Calculated properties

We ran DFT (r2SCAN) on ZrTi5Co6 (space group Cmmm, orthorhombic) and found that its μ_Zr is -0.17 μ_B.
When ScFeGe3 (space group Pbcm) is calculated with DFT (r2SCAN), the mean Sc Bader volume is 11.3 Å3, the mean Fe Bader volume is 12.2 Å3 and the mean Ge Bader volume is 20.2 Å3.
When Mn2Pd8P (space group Immm, orthorhombic) is calculated with DFT (r2SCAN), the maximum integrated spin magnetization within an atomic sphere is 4.20 μ_B.
When C11H13N5 (space group P-1) is calculated with r2SCAN+rVV10, the volume per atom is 9.3 Å³ per atom.
We ran DFT (r2SCAN) on ordered Zr0.5Ti0.5Si2 (space group Amm2, orthorhombic) and found that its electron occupation of the 4d subshell per zirconium atom is 3.4, its E_F-referenced center of mass of the occupied Zr 4d partial DOS is -3.01 eV, its electron occupation of the 3d subshell per titanium atom is 3.2, its E_F-referenced center of mass of the occupied Ti 3d partial DOS is -2.55 eV, its electron occupation of the 3p subshell per silicon atom is 2.8 and its E_F-referenced center of mass of the occupied Si 3p partial DOS is -4.30 eV.
We ran r2SCAN+rVV10 on Cs2PaOBr5 (space group I4mm, tetragonal) and found that its V_zz at the O nucleus is -2.41 ×10²¹ V/m², its (V_xx − V_yy)/V_zz at the O site is 0.00, its magnitude of the O quadrupole coupling constant is 1.49 MHz and its highest-frequency O NQR line is 0.447 MHz.
When Ca3LaSb3 (space group P2_13, cubic) is calculated with r2SCAN+rVV10, the elastic shear modulus is 28.1 GPa, the Young's modulus E is 70.1 GPa, the ν is 0.25, the theoretical density is 4.79 g/cm³, the bulk modulus (K) is 46.3 GPa and the elastic anisotropy (universal index) is 0.23.
When NaMn5Br12 (space group C2/m, monoclinic) is calculated with r2SCAN+U+rVV10, the magnetization M is 0.00 Bohr magnetons per atom.